crystal  system  method  remark  result
elementary step CCHCH(O)CCC* + * → CCCCHO* + CHC* on Ru(101̄1)  -  RPBE//rev-vdW-DF2  not checked against measurements  energy of reaction with all species adsorbed separately -0.76 eV
decomposition SiCl₃CH₃* → SiCl₂CH₃* + Cl* over MnP-structured RhSi (011), Si termination, axes b < a < c  -  RPBE//rev-vdW-DF2  -  saddle-point energy with respect to the gaseous reactant 1.49 eV
(0001̄)-oriented 4H-SiC with its surface capped by H atoms  reaction SiH2Cl2(g) + H* → SiH2Cl* + HCl(g) (exchange with a surface group; the two bonds swap partners) at a surface C atom, 0.98 nm² cell  transition-state theory on r2SCAN+rVV10  not checked against measurements  log10(r/s⁻¹) per free site from the gas at 1 Torr and 1100 °C -6.5; log10(r/s⁻¹) per free site from the gas at 1 Torr and 1350 °C -5.1; log10(r/s⁻¹) per free site from the gas at 1 Torr and 1600 °C -4.1
gas-phase ion-pair formation e⁻ + Si(OMe)3(StBu) → Si(OMe)2(StBu)⁺ + OCH3⁻ + e⁻  -  B2GP-PLYP-D3(BJ)//ωB97X-D3(BJ)  not checked against measurements  minimum energy thermochemically required for the reaction at 0 K 9.33 eV